Calculated properties

Within r2SCAN+rVV10 with HSE06 band edges, CuZn(110) on top of zirconium silicate (100) (zircon structure) is found to have an n-SBH of 1.91 eV.

Within r2SCAN+rVV10, tetragonal InGaAs2(112) [zincblende (110)] covered by tetragonal zinc tin arsenide (110), fit 2 is found to have an interfacial separation energy per unit area of 1.53 J/m², a closest approach of atoms across the junction of 2.44 angstrom and an interface dipole Δ of 0.07 eV.

a crystalline Ta3YN4 gate electrode on a-Al2O3 was studied in r2SCAN with HSE06 band edges (remark: a learned potential made the glass; doubtful), where its p-SBH equals 4.756 eV.

the interface of ZnS1−xTex (x = 0.0625) with aluminum phosphide, coherently strained to (110)-oriented Al0.9375Ga0.0625P was studied in HSE06 + spin-orbit coupling (remark: this method failed a lab check: barrier for electrons), where its CBM of AlP relative to ZnS0.9375Te0.0625 equals -0.295 eV.